Computed values

[r2SCAN] amorphous indium gallium zinc oxide with an atomic ratio of In:Ga:Zn = 3:2:1, In atom (bonded to 6 O at 2.11 to 2.44 Å), melt-quench model no. 5, without defects (remark: such values missed their lab check, which had only other elements; a learned potential made the glass): QCC C_Q for In-115 = 219 MHz, asymmetry parameter η of the electric field gradient tensor = 0.85
[r2SCAN] amorphous InZnO_x (In/Zn = 2/1), In atom (bonded to 5 O at 2.08 to 2.26 Å), melt-quench model no. 4, without defects (remark: such values missed their lab check, which had only other elements; a learned potential made the glass): QCC C_Q for In-115 = 163 MHz, asymmetry parameter η of the electric field gradient tensor = 0.71
[r2SCAN] amorphous In-Zn oxide (In:Zn = 5:1), In atom (neighbours O at 2.01, 2.07, 2.08 and 2.13 Å; nearest metal In at 3.42 Å; 2.41 Å from the defect) at an O vacancy (charge +2; the missing O was bonded to 4 In; nearest metals In at 2.4 Å, In at 2.4 Å, In at 2.6 Å, In at 2.7 Å and In at 3.6 Å) (remark: such values missed their lab check, which had only other elements; a learned potential made the glass): QCC C_Q for In-115 = -256 MHz, asymmetry parameter η of the electric field gradient tensor = 0.81
[HSE06 on r2SCAN geometries] amorphous InGaO_x (In/Ga = 1/1), In atom (bonded to 5 O; 3.69 Å from the defect) at interstitial H (charge -1; as H on metal; nearest metals Ga at 1.8 Å, In at 1.9 Å, In at 3.0 Å, In at 3.6 Å and In at 3.7 Å) (remark: such values missed their lab check, which had only other elements; a learned potential made the glass; usually not the lowest form at this charge; includes a lasting rearrangement of the glass): QCC C_Q for In-115 = 257 MHz